Simulation summary

rSCAN predicts that tetragonal CdHg₃S₂Te₂ [P4/mmm] (6 GPa) has a density of states within about 0.2 eV of the Fermi level of 0.400 states/eV per atom.

GGA-PBEsol gives monoclinic ReWCr₂Zr₂ [C2/m] (at the lattice parameters of Zr₂V₂WRe) a density of states within about 0.2 eV of the Fermi level of 0.610 states/eV per atom.

r²SCAN predicts that hexagonal MoW₂N₃ [P6̄m2] has a density of states within about 0.2 eV of the Fermi level of 0.531 states/eV per atom, a shear modulus (Hill average) of 156.7 GPa, a Young's modulus (Hill average) of 412.4 GPa, an elastic constant C11 of 665.3 GPa, an elastic constant C12 of 191.6 GPa and an elastic constant C13 of 244.5 GPa.

Measurements on unstrained VOCl (orthorhombic, Pmmn) find an ordered moment of 1.48 μB (for V, 4 K). DFT-LDA predicts that VOCl [Pmmn] (-0.8% biaxial strain in the (001) plane) has a density of states within about 0.2 eV of the Fermi level of 1.011 states/eV per atom, a spin polarisation near the Fermi level of 100 % and a largest spin moment on one atom of 1.797 μB.

r²SCAN gives tetragonal FeYSi [P4/nmm] a density of states within about 0.2 eV of the Fermi level of 0.804 states/eV per atom.

DFT-LDA gives Si3C2Ge [P3m1] a density of states within about 0.2 eV of the Fermi level of 0.174 states/eV per atom.

DFT-LDA gives InBP2 [R3m] (+1% biaxial strain in the (0001) plane) a density of states within about 0.2 eV of the Fermi level of 0.070 states/eV per atom, an energy relative to the unstrained cell of 1.420 meV/atom and a mean in-plane stress, positive in tension of 1.454 GPa.

r2SCAN+rVV10 gives HgZnOS [P3m1] a density of states within about 0.2 eV of the Fermi level of 0.136 states/eV per atom.

GGA-PBEsol gives orthorhombic NiPtCoFe [Pmmm] (under biaxial strain of +1.6% in the (010) plane, other dimensions fixed) a density of states within about 0.2 eV of the Fermi level of 0.747 states/eV per atom, a mean Fermi velocity of 3.569 10⁵ m/s, a spin polarisation near the Fermi level of -46.91 %, a largest spin moment on one atom of 2.887 μB and a mean in-plane stress, positive in tension of 7.476 GPa.

PBE+D3(BJ) predicts that rhombohedral InBNAs [R3m] has a density of states within about 0.2 eV of the Fermi level of 0.036 states/eV per atom.

GGA-PBE gives rhombohedral WNb₃TaC₅ [R3m] a density of states within about 0.2 eV of the Fermi level of 0.364 states/eV per atom.

GGA-PBEsol predicts that trigonal Al₄Ir₂Ru₂Mo [P3m1] has a density of states within about 0.2 eV of the Fermi level of 0.766 states/eV per atom.

GGA-PBE predicts that hexagonal SnCuAu₂ [P6̄m2] has a density of states within about 0.2 eV of the Fermi level of 0.349 states/eV per atom and a mean Fermi velocity of 9.211 10⁵ m/s.

r²SCAN predicts that L10 NiCu [P4/mmm] (remark: doubtful) has a density of states within about 0.2 eV of the Fermi level of 0.965 states/eV per atom.

GGA-PBE predicts that monoclinic Sn₂InCu₃Ag₂ [Pm] has a density of states within about 0.2 eV of the Fermi level of 0.357 states/eV per atom.

PBEsol+SOC predicts that tetragonal Pb₅AgLa [P4/mmm] (biaxially strained by +1.5% in the (001) plane) has a density of states within about 0.2 eV of the Fermi level of 0.428 states/eV per atom.